Simulation summary

Q: What does LAK on r²SCAN geometries give for a Ga atom (bonded to 4 O at 1.85 to 1.88 Å) (the higher in coupling of 2 such) in InGaZnO4 in a low-density amorphous state at 4.75 g/cm³ (quenched, defect-free, sample ID 6) (remark: such values missed their lab check; a learned potential made the glass)?
A: The quadrupole coupling C_Q of ⁷¹Ga is 19.5 MHz.